Q: What does r2SCAN+rVV10 give for CsCdGa3Sn4Te4 in P-3m1?
A: The crystal density is 4.96 g/cm3, the formation energy with respect to competing phases is 65 meV/atom and the cohesive energy is 3.03 eV/atom.

Task: estimate the DFT-r2SCAN result for PbLu5Y6O18 in P1.
Answer: crystal density 7.21 g/cm3, formation energy with respect to competing phases 76 meV/atom and cohesive energy 6.91 eV/atom

Task: estimate the r2SCAN+rVV10 result for CsNd8Co8Si8 in Cmmm.
Answer: crystal density 5.49 g/cm3, formation energy with respect to competing phases 59 meV/atom and DOS at the Fermi level 0.20 per eV per atom

Task: estimate the r2SCAN+rVV10 result for Sr4LaSbTe2Se2 in R3m.
Answer: crystal density 4.99 g/cm3, formation energy with respect to competing phases 44 meV/atom and cohesive energy 4.55 eV/atom

Q: What does DFT-r2SCAN give for Be3Nb2N4 in P6_3/mmc?
A: The crystal density is 5.77 g/cm3, the formation energy with respect to competing phases is 94 meV/atom and the cohesive energy is 5.99 eV/atom.

Task: estimate the DFT-r2SCAN result for Hf3Au2B4 in P-3m1.
Answer: crystal density 13.77 g/cm3, formation energy with respect to competing phases 99 meV/atom, cohesive energy 6.45 eV/atom and DOS at the Fermi level 0.31 per eV per atom

Q: What does DFT-r2SCAN give for LiTcP in P4/nmm?
A: The crystal density is 4.88 g/cm3, the formation energy with respect to competing phases is 51 meV/atom, the cohesive energy is 4.36 eV/atom and the DOS at the Fermi level is 0.44 per eV per atom.

Task: estimate the DFT-r2SCAN result for Ba2Ce4Ru11 in P-3m1.
Answer: crystal density 9.31 g/cm3, cohesive energy 5.30 eV/atom and DOS at the Fermi level 0.852 per eV per atom